We ran vdW-DF-cx on a gold atom occupying a palladium lattice site in Ca3PdAg2 (space group P4/mmm) (1 out of 4) and found that its electronic DOS in a window of about ±0.4 eV centered on the Fermi energy is 0.579 states/eV per atom.